Simulation summary

## NiRhScY in F-43m, niobium dopant on a scandium site (NbSc), 1 in every 8 substituted
r²SCAN results
substitution energy: 1.47 eV

## Ge2O8ScTa in I-4m2, sulfur dopant on an oxygen site (SO) (site 1 of 2), 1 in every 32 substituted
r2SCAN+D3(BJ) results
substitution energy: 4.34 eV